Simulation summary

DFT (r2SCAN) run on PdMnS2 (#166) (remark: doubtful: it relaxed to a cell whose proportions differ from the given one's by over 8%) finished: net spin moment = 0.77 Bohr magnetons per atom
PET-OMat-S (machine-learned potential) run on Ru3AgNi2Pt2 (#25) finished: ΔE relative to the I4mm configuration = -66.84 meV atom⁻¹